DFT results

crystal & symmetry & case & theory & ¹³C hyperfine A-tensor eigenvalue closest to zero [MHz] & ¹³C hyperfine tensor eigenvalue with the second-largest absolute value [MHz] & largest-magnitude principal value of the ¹³C hyperfine tensor [MHz] & core-polarization contribution to the ¹³C isotropic hyperfine coupling constant [MHz] \\
\hline
C & Fd-3m & Au on C's site, charge 0, spin 3/2, about Td symmetry, nucleus: C with 4 C at 1.49 to 1.56 Å, 2.59 Å from the atom with the most spin, mean of 12 alike & DFT-HSE06 & -3.01 & -4.13 & -5.06 & 0.46 \\
4H-SiC & P63mc & interstitial Rh, 4H polytype, charge +2, spin 1/2, about Cs symmetry, nucleus: C with 4 Si at 1.91 to 2.01 Å and 1 Rh at 2.20 Å, 2.2 Å from the atom with the most spin, mean of 2 alike & DFT-HSE06 & 7.06 & 7.15 & 13.3 & -0.83 \\